Calculated properties

When anion-initiated Al<sub>4</sub>AsSb<sub>3</sub> on AlGaSb<sub>2</sub> under −1% strain is calculated with VASP (PBE) (remark: positive if it keeps its carrier in the second material), the valence band offset is 0.308 eV and the conduction band offset is 0.0313 eV.

We ran our DFT code (r2SCAN) on the GaAs/Si heterojunction with cation–Si interface bonds and +1% strain in the Si (remark: positive if it keeps its carrier in the second material) and found that its valence band offset is 0.268 eV and its conduction band offset is 0.155 eV.

When the Al<sub>3</sub>InAsSb<sub>3</sub>-on-Ga<sub>3</sub>InSb<sub>4</sub> stack (Ga<sub>3</sub>InSb<sub>4</sub> strain −2.2%, cation-first sequence) is calculated with VASP (LAK) (remark: positive if it keeps its carrier in the second material), the valence band offset is 0.543 eV and the conduction band offset is 0.147 eV.

We ran our DFT code (r2SCAN) on AlAs on GaAs at −0.5% strain, cation first (remark: positive if it keeps its carrier in the second material) and found that its valence band offset is 0.455 eV and its conduction band offset is 0.291 eV.

We ran HSE06 with PBE spin-orbit shift and PBE potential alignment on the InP-on-InAs stack (InAs strain −2%, cation-first sequence) (remark: positive if it keeps its carrier in the second material) and found that its valence band offset is 0.396 eV and its conduction band offset is 0.536 eV.

We ran VASP (LAK) on the AlGaAs<sub>2</sub>-on-GaAs stack (GaAs strain +0%, cation-first sequence) (remark: positive if it keeps its carrier in the second material) and found that its valence band offset is 0.300 eV and its conduction band offset is 0.0828 eV.

We ran our DFT code (LDA) on InSb on AlGaSb2 at −1% strain, cation first (remark: positive if it keeps its carrier in the second material) and found that its valence band offset is -0.508 eV and its conduction band offset is -0.431 eV.

When the Cd<sub>4</sub>STe<sub>3</sub>-on-GaSb stack (GaSb strain +0%, cation-first sequence) is calculated with VASP (PBE) (remark: positive if it keeps its carrier in the second material), the valence band offset is 0.918 eV and the conduction band offset is -0.418 eV.